Pb-alloyed Cu(111), with a top-layer Pb fraction of 0.25 by PBEsol (remark: the added element's arrangement is assumed) → work function 4.09 eV
cobalt disilicide, (5 5 3)-oriented surface, CaF₂ structure, non-reconstructed, cut off-axis from (111), complete Si–Co–Si sandwich atop each terrace, step-edge termination with the third lowest PBEsol energy midway between the Si-rich and Co-rich limits, fewest neighbors on Co (4), 1 fewer Si per edge repeat than bulk and terraces account for by LDA on rescaled PBEsol geometries (remark: not checked against measurements) → work function 4.99 eV
elemental tantalum (space group Im-3m), (5 5 -2) face, unreconstructed (110) vicinal by r2SCAN+rVV10 on rescaled PBEsol geometries (remark: not checked against measurements; run without spin, though a magnetic state lies lower) → work function 4.35 eV
aluminium (space group Fm-3m), (2 2 3)-oriented surface, unreconstructed (111) vicinal by PBEsol (remark: not checked against measurements) → work function 4.17 eV [expt.: Al (Fm-3m): work function = 4.2 eV (average value)]
zirconium trialuminide (space group I4/mmm), (1 0 3)-oriented surface, outer planes as cut: Al/Al/Zr/Al at depths of 0.0/0.4/0.8/1.2 Å, axes: 4.0 × 4.0 × 17.3 Å by RPBE//rev-vdW-DF2 (remark: not checked against measurements) → work function 3.65 eV [expt.: ZrAl3 (phase not stated): work function = 3.31 eV (1400 K, approximate)]
titanium(III) nitride (space group Fm-3m), (3 -1 1) face, unreconstructed stepped surface with (100) terraces, edge termination ranked second in stability by PBEsol at midpoint chemical potentials, minimum coordination number 3 (on Ti), N-deficient by 0.5 atoms per period vs. bulk and terraces by r2SCAN+rVV10 on rescaled PBEsol geometries (remark: not checked against measurements; run without spin, though a magnetic state lies lower) → work function 3.50 eV
titanium monosilicide (space group Pnma), (1 0 0)-oriented surface, outer planes as cut: Si/Ti/Ti/Si at depths of 0.0/0.9/1.8/2.7 Å, axes: 6.5 × 3.6 × 5.0 Å by RPBE//rev-vdW-DF2 (remark: not checked against measurements) → work function 4.63 eV
dinickel silicide (space group Pnma), (1 0 2)-oriented surface, outer planes as cut: Ni2/Ni2/Ni/Ni at depths of 0.0/0.3/0.8/1.2 Å, axes: 5.0 × 3.7 × 7.0 Å by optB88-vdW//rev-vdW-DF2 (remark: not checked against measurements) → work function 5.07 eV [expt.: Ni2Si (Pnma): work function = 4.79 eV (polycrystal)]